Relaxed structures from a DFT study of these cases:
- Fe on Ga's site with added H near the interface of amorphous HfO2 on amorphous InGaZnO4
- Fe on Ga's site near the interface of amorphous HfO2 on amorphous InGaZnO4

They can include metastable forms and reference structures, such as a clean host or a free molecule. Learned potentials proposed many of the starting structures, and made any amorphous part.

A periodic cell (FeGa19HHf40In20O160Zn20, charge -1, net moment 5 μB), relaxed in r2SCAN:
261
Lattice="11 0 0 0 11 0 0 0 26.3517" pbc="T T T"
O 7.896 1.07 0.055
O 6.075 8.412 0.11
In 1.744 9.328 0.25
O 5.215 0.087 0.449
O 4.394 5.724 0.442
Ga 0.876 4.369 0.709
O 3.457 8.277 0.676
In 9.548 2.175 0.908
O 10.381 5.613 0.868
Zn 5.273 2.028 0.99
O 0.222 7.978 1.131
O 7.655 9.802 1.535
Zn 7.002 7.508 1.595
O 7.198 5.438 1.7
In 4.872 9.578 1.817
In 1.889 1.066 1.903
In 9.716 9.574 1.89
O 0.756 10.313 1.853
O 0.772 2.87 1.973
O 1.861 5.405 1.964
Zn 7.307 0.612 2.099
O 3.676 2.168 2.156
Ga 9.016 5.529 2.228
In 3.671 6.609 2.24
O 6.66 2.424 2.336
O 8.804 7.471 2.314
Ga 0.681 6.799 2.489
O 9.247 3.679 2.617
O 9.287 0.871 2.678
O 5.395 7.762 2.78
O 3.225 10.485 2.785
Zn 2.963 3.787 2.851
Zn 6.244 4.19 2.928
O 2.006 7.865 3.137
O 4.538 4.851 3.437
O 5.866 10.865 3.395
O 10.482 5.943 3.635
Ga 1.666 9.662 3.581
Zn 4.257 0.967 3.687
In 0.107 3.846 3.795
Zn 8.24 2.444 3.891
O 10.351 9.29 3.951
O 1.237 0.654 4.093
O 2.003 4.02 4.53
O 7.694 5.958 4.54
In 9.15 7.59 4.541
In 10.231 0.349 4.664
In 5.824 7.169 4.753
Ga 6.853 10.359 4.838
O 3.716 6.806 4.858
O 6.8 3.24 5.007
O 7.315 8.634 4.96
O 10.091 2.655 5.154
O 8.201 0.623 5.261
O 3.786 1.795 5.351
O 2.211 9.522 5.392
In 3.667 4.786 5.512
Ga 7.268 4.773 5.891
Zn 5.497 2.089 6.039
Ga 3.008 8.002 6.026
In 2.078 0.662 6.1
O 5.985 0.027 6.324
O 5.646 5.576 6.299
O 9.842 7.518 6.521
O 0.044 10.758 6.563
O 4.763 8.412 6.691
Zn 0.367 8.779 6.85
Ga 10.562 3.044 6.913
Ga 7.796 0.872 7.13
O 1.765 7.341 7.163
O 1.086 2.111 7.391
O 8.296 4.792 7.416
O 10.991 4.775 7.353
O 3.271 4.554 7.524
Ga 4.909 10.063 7.489
Ga 9.661 6.075 7.604
O 6.483 2.133 7.71
Zn 5.586 6.932 7.721
O 3.23 10.8 7.72
O 9.218 2.093 7.829
Zn 1.673 5.589 7.967
O 8.573 10.486 8.049
In 10.47 0.326 8.603
O 7.264 7.185 8.642
O 0.644 9.336 8.787
Zn 1.939 2.415 9.045
In 7.72 3.373 8.97
O 5.88 10.315 9.014
Ga 4.155 4.596 9.221
O 4.504 6.471 9.246
Zn 5.294 1.342 9.31
O 10.25 6.563 9.337
In 7.677 9.094 9.256
Ga 2.436 10.195 9.322
O 3.84 2.773 9.493
O 1.32 0.571 9.771
O 3.545 8.86 9.912
O 6.061 4.52 9.963
O 2.341 5.421 10.04
Ga 10.957 8.21 10.045
O 6.789 2.031 10.375
O 3.943 0.347 10.481
O 9.689 0.922 10.541
In 6.333 6.559 10.538
Ga 3.111 7.146 10.497
O 8.963 3.897 10.599
O 9.356 8.91 10.626
Ga 9.597 5.619 10.789
O 1.336 2.79 10.919
Fe 4.959 9.796 11.015
O 1.382 7.82 11.144
O 6.563 8.626 11.064
In 7.882 0.546 11.418
Zn 0.368 0.602 11.507
In 3.254 1.963 11.515
Ga 1.668 4.465 11.602
Zn 6.608 3.386 11.733
O 8.171 6.344 11.665
H 6.164 10.96 11.656
O 10.966 5.186 11.927
O 4.5 6.798 11.886
O 3.501 4.004 12.057
In 9.702 3.116 12.445
In 8.588 8.396 12.551
O 0.44 10.018 12.633
O 4.335 9.558 12.768
O 7.81 2.118 12.949
Ga 4.406 5.295 12.911
Ga 1.06 8.326 12.983
O 10.812 1.586 13.229
O 6.128 4.555 13.163
O 8.309 10.454 13.184
O 2.791 1.11 13.337
O 10.408 7.484 13.393
Zn 5.512 8.251 13.434
O 2.018 6.689 13.492
O 1.275 3.943 13.584
Zn 7.757 5.77 13.699
O 7.198 7.604 13.844
Zn 10.237 10.715 13.94
O 9.394 4.555 13.985
Hf 0.23 5.691 14.117
Zn 3.27 10.342 14.142
Hf 1.473 2.151 14.443
Hf 7.499 0.936 14.714
O 4.232 5.505 14.746
O 1.882 8.866 14.759
O 5.705 2.258 15.118
Hf 2.986 7.129 15.299
O 4.712 8.202 15.284
Hf 5.662 4.233 15.407
O 0.743 0.346 15.548
O 9.043 10.892 15.534
O 8.512 2.361 15.747
O 7.348 5.184 15.654
O 6.125 10.826 15.751
O 2.931 2.635 15.85
O 0.168 2.845 15.921
O 1.652 5.63 15.865
O 10.203 6.02 15.899
O 3.404 10.718 16.059
Hf 9.191 4.282 16.195
Hf 4.537 1.273 16.533
Hf 10.106 1.195 16.625
Hf 1.323 9.745 16.716
Hf 5.818 9.035 16.752
O 7.509 8.077 16.933
O 10.803 8.276 17.126
O 2.397 7.857 17.158
O 5.399 4.305 17.35
Hf 0.586 6.42 17.445
Hf 1.783 3.385 17.453
O 10.879 4.349 17.664
O 5.072 7.406 17.899
O 10.514 10.616 17.875
O 8.303 4.643 17.963
O 5.859 1.48 18.052
Hf 9.044 8.787 18.134
Hf 6.742 6.125 18.159
O 9.342 2.004 18.329
O 3.48 2.307 18.275
O 2.284 10.278 18.346
O 5.122 9.919 18.528
O 1.037 1.966 18.587
O 2.113 5.167 18.562
O 7.976 10.429 18.594
Hf 3.546 8.514 19.016
Hf 5.224 3.231 19.158
O 8.119 7.209 19.195
Hf 9.821 3.812 19.315
O 10.591 6.143 19.324
Hf 9.659 0.45 19.662
Hf 2.557 0.861 19.673
O 5.84 5.321 19.712
O 1.668 7.794 19.704
Hf 6.31 0.257 19.753
O 9.978 8.916 19.989
O 6.852 2.529 20.168
O 4.562 1.284 20.376
Hf 1.39 5.785 20.377
O 8.631 4.815 20.547
O 0.512 0.192 20.613
O 2.996 9.945 20.619
O 0.436 4.043 20.715
O 4.269 7.613 20.662
O 9.685 2.236 20.786
O 4.171 3.844 20.794
Hf 9.265 6.732 20.909
O 8.103 0.199 20.95
Hf 0.795 9.141 21.048
O 2.272 2.015 21.375
O 5.986 9.931 21.449
Hf 4.683 5.735 21.595
Hf 7.549 3.556 21.743
O 0.169 7.036 21.761
Hf 0.384 2.259 21.882
O 7.903 7.847 21.865
O 2.557 5.946 21.989
Hf 4.13 2.345 22.32
O 6.521 5.215 22.292
Hf 4.185 9.235 22.256
Hf 7.9 9.796 22.407
O 2.084 8.703 22.608
O 10.08 9.565 22.575
O 4.032 0.236 22.84
O 6.165 2.437 22.873
O 8.966 5.662 22.87
O 5.095 7.396 23.093
O 4.157 4.301 23.214
O 8.719 2.913 23.271
O 0.614 0.831 23.454
O 0.414 3.418 23.522
Hf 1.539 6.974 23.457
Hf 7.258 6.738 23.566
O 8.527 0.129 24.019
O 7.258 8.778 24.123
O 3.266 2.132 24.294
Hf 9.691 4.444 24.359
Hf 10.407 10.429 24.383
O 3.973 9.276 24.512
O 6.132 0.323 24.554
Hf 7.314 2.015 24.584
O 0.104 6.037 24.605
O 2.963 6.35 24.704
Hf 4.133 0.252 24.868
O 5.901 5.849 24.889
O 0.626 8.643 24.894
Hf 1.206 2.076 25.005
Hf 4.009 4.362 25.181
O 8.494 6.373 25.266
Hf 4.591 7.428 25.328
O 8.235 3.632 25.616
O 5.577 3.072 25.718
Hf 7.279 10.046 25.795
O 10.804 0.819 25.926
O 10.745 3.353 25.923
Hf 10.164 7.294 25.874
O 9.31 9.267 25.906
O 2.262 3.709 26.002
O 2.388 0.395 26.106
Zn 6.846 4.843 26.26

A periodic cell (FeGa19HHf40In20O160Zn20, charge +3, net moment 3 μB), relaxed in r2SCAN:
261
Lattice="11 0 0 0 11 0 0 0 26.3517" pbc="T T T"
O 7.82 1 0.144
O 6.022 8.399 0.16
In 1.687 9.324 0.228
O 4.346 5.707 0.426
O 5.158 0.099 0.484
Ga 0.853 4.343 0.731
O 3.398 8.271 0.664
In 9.499 2.189 0.885
O 10.351 5.6 0.872
Zn 5.153 2.049 0.988
O 0.177 7.957 1.147
Zn 6.88 7.413 1.614
O 7.567 9.819 1.601
O 7.129 5.388 1.711
In 4.808 9.553 1.811
In 1.851 1.06 1.893
In 9.677 9.535 1.863
O 0.734 10.288 1.884
O 0.707 2.839 1.99
Zn 7.194 0.621 2.062
O 1.793 5.352 2.055
O 3.617 2.188 2.227
Ga 8.969 5.514 2.195
In 3.597 6.585 2.167
O 6.583 2.411 2.332
O 8.69 7.456 2.295
Ga 0.631 6.799 2.523
O 9.201 3.681 2.617
O 9.174 0.89 2.682
O 5.281 7.737 2.82
O 3.217 10.482 2.837
Zn 2.948 3.803 2.979
Zn 6.185 4.186 2.991
O 1.992 7.829 3.169
O 5.863 10.904 3.427
O 4.504 4.906 3.543
O 10.395 5.954 3.642
Ga 1.671 9.635 3.577
Zn 4.219 0.976 3.713
In 0.076 3.868 3.772
Zn 8.21 2.447 3.86
O 10.198 9.268 3.937
O 1.197 0.602 4.109
In 9.008 7.584 4.539
In 10.164 0.33 4.596
O 7.561 5.948 4.579
O 1.947 3.95 4.663
In 5.678 7.063 4.769
Ga 6.767 10.321 4.91
O 6.783 3.231 4.993
O 7.151 8.578 5.034
O 3.595 6.735 5.117
O 10.114 2.649 5.15
O 8.14 0.581 5.273
O 3.748 1.741 5.431
O 2.097 9.462 5.44
In 3.569 4.715 5.701
Ga 7.218 4.752 5.939
Zn 5.48 2.099 6.032
In 2.01 0.591 6.092
Ga 2.936 8.016 6.192
O 5.554 5.447 6.422
O 5.938 0.007 6.452
O 9.83 7.52 6.499
O 10.914 10.73 6.525
Zn 0.286 8.809 6.801
Ga 10.629 3.075 6.872
O 4.673 8.415 6.873
Ga 7.804 0.942 7.083
O 0.075 4.771 7.436
O 8.341 4.86 7.4
O 1.002 1.936 7.513
O 1.72 7.499 7.45
O 6.561 2.25 7.649
Ga 9.747 6.086 7.598
Ga 4.787 10.095 7.574
O 9.245 2.145 7.755
O 3.161 4.383 7.812
Zn 5.452 6.856 7.791
O 3.074 10.738 7.802
Zn 1.69 5.713 8.193
O 8.438 10.636 8.212
In 10.438 0.455 8.486
Zn 2.221 2.806 8.678
O 7.13 7.236 8.69
In 7.9 3.411 8.94
O 0.515 9.569 8.886
O 5.621 10.43 9.231
Zn 5.664 1.41 9.256
In 7.614 9.111 9.258
Ga 2.304 9.931 9.31
O 4.087 2.477 9.422
O 4.518 6.27 9.393
O 10.214 6.687 9.367
Ga 4.378 4.381 9.52
O 3.672 8.811 9.888
O 6.251 4.398 10.02
O 2.091 5.707 10.132
Ga 10.853 8.333 10.117
O 7.209 1.856 10.305
O 10.108 0.973 10.48
O 1.523 2.844 10.536
O 2.221 0.139 10.644
O 9.048 3.924 10.599
In 6.387 6.528 10.582
Ga 3.148 7.155 10.6
O 9.226 9.057 10.671
Ga 9.648 5.648 10.817
Fe 4.938 9.819 10.957
O 1.397 8.124 11.131
O 6.437 8.754 11.05
In 3.254 1.822 11.325
In 8.334 0.517 11.409
Ga 1.726 4.43 11.444
O 5.142 0.664 11.545
O 3.728 4.079 11.514
Zn 0.576 0.358 11.57
O 8.216 6.43 11.633
Zn 6.871 3.258 11.73
O 0.006 5.066 11.919
O 4.582 6.808 11.939
In 9.93 3.114 12.408
H 5.041 0.587 12.507
O 4.354 9.472 12.554
In 8.778 8.522 12.746
O 10.942 9.834 12.673
Ga 4.472 5.176 12.788
O 8.103 2.11 12.893
Ga 1.024 8.326 13.007
O 0.181 1.614 13.117
O 6.175 4.464 13.075
O 7.966 10.488 13.133
O 3.084 1.058 13.318
Zn 5.561 8.128 13.344
O 1.668 3.964 13.361
O 10.454 7.331 13.356
O 2.026 6.721 13.454
Zn 7.788 5.751 13.603
O 7.284 7.61 13.804
O 9.474 4.538 13.937
Hf 0.315 5.595 14.086
Zn 3.353 10.276 14.21
Zn 10.681 10.909 14.17
Hf 1.82 2.237 14.366
O 4.215 5.481 14.591
Hf 7.714 0.965 14.738
O 1.903 8.938 14.66
O 5.944 2.268 15.092
O 4.676 8.242 15.098
Hf 2.989 7.106 15.238
Hf 5.594 4.214 15.376
O 9.329 0.04 15.483
O 7.277 5.209 15.523
O 1.017 0.368 15.588
O 8.784 2.448 15.761
O 3.28 2.77 15.754
O 0.544 2.886 15.769
O 1.701 5.547 15.826
O 10.253 6.04 15.815
O 6.42 10.867 15.828
Hf 9.076 4.417 16.141
O 3.847 10.634 16.051
Hf 4.755 1.313 16.519
Hf 10.383 1.401 16.732
Hf 5.682 9.135 16.68
Hf 1.159 9.677 16.783
O 7.368 8.117 16.951
O 2.26 7.839 17.05
O 10.68 8.233 17.142
Hf 1.902 3.449 17.343
O 5.405 4.34 17.321
Hf 0.545 6.385 17.4
O 10.808 4.262 17.559
O 4.907 7.436 17.767
O 10.514 10.633 17.844
O 8.219 4.747 17.915
O 5.925 1.522 18.093
Hf 6.638 6.198 18.132
Hf 8.934 8.789 18.137
O 3.496 2.339 18.243
O 1.054 1.896 18.269
O 2.291 10.253 18.257
O 9.337 1.998 18.358
O 2.059 5.185 18.512
O 5.115 9.917 18.546
O 7.95 10.455 18.635
Hf 3.5 8.514 18.991
Hf 5.221 3.275 19.169
O 8.032 7.242 19.199
Hf 9.766 3.846 19.279
O 10.538 6.103 19.262
Hf 2.539 0.862 19.604
Hf 9.576 0.448 19.671
O 5.737 5.393 19.682
O 1.616 7.803 19.66
Hf 6.27 0.244 19.788
O 9.927 8.905 19.977
O 6.813 2.586 20.218
Hf 1.333 5.783 20.344
O 4.526 1.285 20.354
O 0.468 0.216 20.545
O 8.567 4.841 20.502
O 0.415 4.009 20.625
O 4.217 7.642 20.645
O 2.934 9.969 20.58
O 9.622 2.265 20.803
O 4.126 3.851 20.775
Hf 9.209 6.743 20.87
O 8.046 0.209 20.996
Hf 0.747 9.155 21.014
O 2.229 2.009 21.303
O 5.939 9.916 21.47
Hf 4.627 5.746 21.576
O 0.113 7.019 21.721
Hf 7.562 3.583 21.776
Hf 0.345 2.252 21.855
O 7.88 7.832 21.892
O 2.499 5.944 21.958
Hf 4.123 9.235 22.236
Hf 4.083 2.349 22.29
O 6.458 5.215 22.27
Hf 7.845 9.785 22.43
O 2.019 8.701 22.583
O 10.017 9.589 22.572
O 3.976 0.239 22.829
O 6.126 2.446 22.902
O 8.89 5.568 22.851
O 5.033 7.389 23.086
O 4.096 4.297 23.19
O 8.67 2.876 23.331
O 0.562 0.822 23.446
Hf 1.485 6.963 23.422
O 0.37 3.413 23.5
Hf 7.214 6.696 23.554
O 8.454 0.098 24.085
O 7.196 8.739 24.149
O 3.21 2.137 24.279
Hf 9.646 4.42 24.378
Hf 10.365 10.43 24.382
O 3.918 9.274 24.506
O 6.07 0.297 24.573
Hf 7.233 2 24.584
O 0.051 6.038 24.581
O 2.913 6.35 24.692
Hf 4.069 0.251 24.85
O 5.856 5.832 24.888
O 0.553 8.649 24.897
Hf 1.158 2.084 24.986
Hf 3.951 4.349 25.15
O 8.463 6.313 25.259
Hf 4.54 7.42 25.289
O 5.523 3.06 25.721
O 8.207 3.555 25.693
Hf 7.216 10.009 25.784
O 10.746 0.824 25.932
O 10.728 3.358 25.921
Hf 10.117 7.267 25.872
O 2.233 3.693 26.023
O 9.245 9.247 25.97
O 2.34 0.396 26.119
Zn 6.789 4.793 26.252

A periodic cell (FeGa19HHf40In20O160Zn20, net moment 4 μB), relaxed in r2SCAN:
261
Lattice="11 0 0 0 11 0 0 0 26.3517" pbc="T T T"
O 7.879 1.053 0.046
O 6.059 8.396 0.089
In 1.729 9.311 0.226
O 4.378 5.71 0.427
O 5.18 0.09 0.454
Ga 0.868 4.343 0.703
O 3.446 8.269 0.661
In 9.544 2.162 0.891
O 10.367 5.592 0.865
Zn 5.241 2.03 0.995
O 0.218 7.958 1.108
O 7.619 9.788 1.521
Zn 6.98 7.507 1.589
O 7.182 5.433 1.686
In 4.847 9.576 1.818
In 9.695 9.575 1.847
O 0.748 10.297 1.829
In 1.883 1.05 1.895
O 0.738 2.844 1.962
O 1.842 5.37 1.972
Zn 7.276 0.609 2.068
O 3.656 2.167 2.179
Ga 8.998 5.52 2.224
In 3.647 6.606 2.205
O 8.792 7.47 2.283
O 6.622 2.431 2.361
Ga 0.662 6.779 2.47
O 9.269 0.84 2.617
O 9.221 3.666 2.637
O 5.367 7.76 2.778
O 3.202 10.457 2.818
Zn 2.956 3.783 2.897
Zn 6.201 4.226 2.92
O 1.995 7.835 3.123
O 5.844 10.871 3.39
O 4.506 4.902 3.455
O 10.458 5.942 3.625
Ga 1.612 9.626 3.561
Zn 4.233 0.954 3.7
In 0.106 3.856 3.776
Zn 8.136 2.482 3.859
O 10.343 9.305 3.911
O 1.218 0.643 4.065
O 7.666 6.017 4.527
In 9.125 7.625 4.503
In 10.186 0.396 4.572
O 1.994 4.022 4.578
In 5.798 7.224 4.761
Ga 6.829 10.414 4.846
O 6.761 3.326 5.028
O 3.684 6.85 4.951
O 7.302 8.69 4.988
O 8.157 0.73 5.203
O 10.198 2.654 5.185
O 3.738 1.757 5.372
O 2.062 9.462 5.42
In 3.662 4.829 5.54
Ga 7.267 4.857 5.906
In 2.014 0.661 6.056
Zn 5.411 2.218 6.067
Ga 3.001 8.046 6.118
O 5.97 0.13 6.334
O 5.65 5.664 6.344
O 9.917 7.55 6.46
O 10.956 10.769 6.472
O 4.751 8.517 6.73
Zn 0.383 8.831 6.743
Ga 10.646 3.088 6.923
Ga 7.724 1.034 7.062
O 0.084 4.801 7.411
O 8.323 4.966 7.423
O 1.823 7.48 7.399
Ga 4.854 10.198 7.475
O 1 1.948 7.598
O 3.281 4.519 7.564
Ga 9.783 6.132 7.574
O 9.193 2.21 7.744
O 6.459 2.304 7.699
O 3.112 10.774 7.689
Zn 5.537 7.019 7.754
O 8.441 10.638 8.041
Zn 1.749 5.649 8.061
In 10.388 0.432 8.403
O 7.119 7.375 8.809
O 0.55 9.568 8.838
In 7.826 3.486 8.931
O 5.687 10.484 9.074
Zn 2.035 2.261 9.151
Ga 4.202 4.532 9.231
Ga 2.334 10.005 9.203
O 4.538 6.42 9.292
O 10.251 6.723 9.323
In 7.538 9.297 9.289
Zn 5.513 1.458 9.445
O 3.927 2.692 9.544
O 3.591 8.887 9.92
O 6.102 4.431 10.028
O 2.375 5.437 10.077
Ga 10.873 8.375 10.092
O 2.229 0.442 10.325
O 7.227 1.938 10.262
O 10.159 0.942 10.391
Ga 3.148 7.155 10.505
O 9.086 3.98 10.564
In 6.358 6.5 10.584
O 9.237 9.061 10.666
Ga 9.655 5.71 10.761
O 1.367 2.781 10.936
O 1.378 7.914 11.09
Fe 4.702 10.044 11.08
O 6.431 9.027 11.193
In 8.397 0.639 11.354
O 5.08 0.846 11.42
Zn 0.69 0.592 11.556
In 3.36 1.94 11.605
Ga 1.687 4.465 11.594
O 8.214 6.46 11.629
Zn 6.682 3.228 11.714
O 0.013 5.266 11.922
O 4.596 6.807 11.892
H 6.847 9.588 11.92
O 3.466 4.01 12.131
In 9.865 3.237 12.435
O 0.247 9.916 12.548
In 8.737 8.415 12.678
O 4.136 9.467 12.769
O 7.947 2.136 12.88
Ga 4.466 5.274 12.898
O 7.807 10.422 12.921
Ga 1.105 8.318 12.969
O 6.171 4.505 13.12
O 10.787 1.548 13.165
O 2.613 1.027 13.331
Zn 5.433 8.231 13.43
O 2.047 6.684 13.464
O 10.452 7.487 13.458
O 1.166 3.907 13.587
Zn 7.737 5.776 13.691
O 7.174 7.624 13.767
O 9.389 4.601 13.979
Zn 10.401 10.73 13.996
Hf 0.247 5.696 14.156
Zn 3.248 10.346 14.194
Hf 1.414 2.137 14.476
Hf 7.372 0.951 14.581
O 4.276 5.53 14.731
O 1.846 8.861 14.747
O 5.62 2.244 15.036
Hf 2.992 7.136 15.291
O 4.702 8.234 15.285
O 8.963 10.879 15.268
Hf 5.67 4.221 15.39
O 0.662 0.316 15.52
O 7.342 5.191 15.647
O 8.371 2.333 15.71
O 6.075 10.825 15.721
O 1.653 5.642 15.84
O 2.856 2.624 15.854
O 0.026 2.78 15.909
O 10.196 5.989 15.922
O 3.335 10.741 16.085
Hf 9.179 4.243 16.183
Hf 9.948 1.143 16.543
Hf 4.518 1.268 16.527
Hf 1.285 9.727 16.734
Hf 5.833 9.029 16.764
O 7.509 8.035 16.905
O 2.388 7.856 17.143
O 10.791 8.243 17.128
O 5.379 4.248 17.32
Hf 1.764 3.348 17.501
Hf 0.587 6.397 17.455
O 10.884 4.32 17.653
O 10.46 10.594 17.782
O 8.297 4.605 17.943
O 5.074 7.388 17.875
O 5.846 1.457 18.031
Hf 6.739 6.094 18.137
Hf 9.026 8.735 18.133
O 9.319 1.966 18.279
O 3.466 2.271 18.267
O 2.227 10.254 18.361
O 5.097 9.903 18.515
O 7.947 10.391 18.527
O 2.109 5.139 18.561
O 1.02 1.973 18.667
Hf 3.536 8.49 19.012
Hf 5.217 3.204 19.154
O 8.104 7.173 19.192
Hf 9.817 3.759 19.296
O 10.574 6.126 19.311
Hf 9.671 0.401 19.628
Hf 6.306 0.236 19.741
Hf 2.555 0.833 19.688
O 5.831 5.28 19.68
O 1.654 7.764 19.686
O 9.972 8.962 19.953
O 6.842 2.493 20.159
O 4.558 1.262 20.367
Hf 1.373 5.763 20.382
O 8.62 4.762 20.522
O 0.514 0.16 20.602
O 4.261 7.579 20.643
O 3.001 9.916 20.608
O 9.689 2.184 20.745
O 0.408 4.029 20.714
O 4.159 3.821 20.784
O 8.106 0.152 20.899
Hf 9.247 6.664 20.914
Hf 0.782 9.118 21.04
O 2.264 1.992 21.378
O 5.982 9.912 21.433
Hf 4.665 5.71 21.586
Hf 7.527 3.532 21.737
O 0.149 7.017 21.744
O 7.905 7.818 21.847
Hf 0.372 2.23 21.867
O 2.541 5.926 21.985
Hf 4.12 2.326 22.319
O 6.508 5.199 22.269
Hf 4.179 9.218 22.253
Hf 7.901 9.768 22.384
O 2.076 8.68 22.593
O 10.075 9.544 22.554
O 4.026 0.216 22.831
O 8.949 5.627 22.845
O 6.153 2.415 22.868
O 5.085 7.377 23.08
O 4.147 4.284 23.204
O 8.709 2.886 23.25
O 0.605 0.807 23.437
O 0.401 3.393 23.506
Hf 1.524 6.96 23.456
Hf 7.242 6.718 23.554
O 8.513 0.108 23.996
O 7.253 8.757 24.101
O 3.258 2.113 24.285
Hf 9.683 4.416 24.343
Hf 10.394 10.412 24.366
O 3.958 9.259 24.499
O 6.117 0.301 24.555
Hf 7.305 1.989 24.577
O 0.086 6.016 24.591
O 2.947 6.335 24.695
Hf 4.119 0.235 24.864
O 5.888 5.829 24.875
O 0.607 8.62 24.873
Hf 1.196 2.057 24.991
Hf 3.998 4.344 25.173
O 8.481 6.346 25.245
Hf 4.579 7.412 25.315
O 8.227 3.608 25.601
O 5.565 3.058 25.718
Hf 7.264 10.021 25.781
O 10.787 0.801 25.902
O 10.738 3.337 25.907
Hf 10.147 7.269 25.864
O 9.296 9.249 25.896
O 2.252 3.687 25.993
O 2.374 0.382 26.096
Zn 6.844 4.828 26.245
